Na3SmBr6 [R-3, #148], interstitial hydrogen, in the growth that favours it most by r²SCAN+rVV10 with HSE06 band edges => formation energy with Fermi level in mid gap 2.13 eV
2H-WSe2, nitrogen incorporated on the selenium sublattice complexed with a vacant tungsten site by DFT-HSE06 (remark: N_Se–v_W(0) is lower with its parts further apart; at or just beyond a band edge in HSE06) => transition level above valence band (+1/0) -0.07 eV, transition level below conduction band (+1/0) 1.52 eV
(110) cubic perovskite BaBiO3 surface, outermost layer half a plane of O, subsurface BaBiO by DFT-r2SCAN => tensile surface stress averaged over directions 1.4 N/m
(101) K3LiSi4 surface [Pnma, #62], outermost layer 2 K, subsurface K, from the bulk band edges by DFT-r2SCAN => electron affinity 0.86 eV